Computed values

Compound, Space group, Case, Method, Remark, Electron effective mass m* [m_e]
Ag2SiSe2S, "Cmc21, orthorhombic", -, HSE06, -, 0.19
Ga3AlPAs3, "P3m1, trigonal", (10-10) in-plane biaxial strain of -1%, PBEsol, -, 0.14
CClN, I4mm, at 4.5 GPa, rVV10, doubtful: two programs disagree under rVV10, 1.08
barium hexafluorostannate, "Fm-3m, cubic", (111) in-plane biaxial strain of +0.8%, HSE06, -, 0.68